crystal  space group  method  remark  formation energy [eV per atom]  observed
BaSrBiSbO6  Cm  MACE-MPA-0 (machine-learned potential)  -  -2.20  -
Fe₃Al₂Ge (iron aluminum germanide)  P3̄m1  r2SCAN  doubtful  -0.04  -
HgZnSe2  Pmn21  HSE06  doubtful: it includes the strain energy of another functional's geometry  -0.57  -
BaIrRhO₆ (barium iridium rhodium oxide)  P312  SevenNet-0 (machine-learned potential)  -  -1.29  -
SrGaH5  F-43m  PET-OMAD-S+D3(BJ) (machine-learned potential)  -  -0.27  -
intermetallic ZrV₅Sn₂  P4̄m2  PBEsol  -  -0.08  -
BaGeN  R3̄m  HSE06  -  0.55  -
PbSrBa₂TeS₃  Pm  r2SCAN  -  -1.90  -
ordered TaAs₀.₂₅P₁.₇₅  P1  r2SCAN  -  -0.72  -
ordered Ca₂SnTe₁.₅Se₁.₅  C2/m  r2SCAN  -  -1.47  -
Y₂SiTe  P4/mmm  LDA  -  -1.09  -
intermetallic TaV₂W₃  Amm2  r2SCAN+SOC  -  -0.04  -
scheelite-type MoBaO₄  -  WC  -  -2.68  formation enthalpy -1548 kJ/mol
ScGa₄AlSb₆ (scandium gallium aluminum antimonide)  P3m1  r2SCAN  -  -0.28  -
KSnGaF₆ (potassium tin gallium fluoride)  P312  optB88-vdW  doubtful: it includes the strain energy of another functional's geometry  -2.69  -
BaSe3  P-421m  optB86b-vdW  -  -1.13  -
intermetallic Sc₂HfRu₂  P3̄m1  RPA@r2SCAN  -  -0.36  -
intermetallic LiZrRhSn  F4̄3m  revTPSS  doubtful: it includes the strain energy of another functional's geometry  -0.82  -
ordered Ba₀.₂Sr₀.₂Ca₀.₆Te  Cm  r2SCAN  -  -1.96  -
intermetallic Mg₂PtAg  P4/mmm  PBEsol  -  -0.53  -
MgRh₂NiC (magnesium rhodium nickel carbide)  P4/mmm  PBEsol  -  -0.27  -
TaCo₂B₄ (tantalum cobalt boride)  Immm  PET-OMat-S (machine-learned potential)  -  -0.50  -
LaTaNbAu2  I-4m2  SCAN  doubtful: it includes the strain energy of another functional's geometry  -0.30  -
InBAl₆N₈  P3m1  r2SCAN  -  -1.20  -